Calculated properties

| Formula | System | Functional | Mean bond length from Mn to the ligand's O on N [Å] | Mean bond length from Mn to water [Å] | Number of hydrogen bonds donated to the outer waters | Number of hydrogen bonds accepted from the outer waters |
|---|---|---|---|---|---|---|
| aqueous [Mn(NH2OH)(H2O)5]²⁺ | octahedral, sextet, ligand bound by 1 O on N, protonated at amine N; ligand, in any protonation state: hydroxylamine | B3LYP-D4/C-PCM with 12 explicit outer waters | 2.213 | 2.238 | 11 | 5 |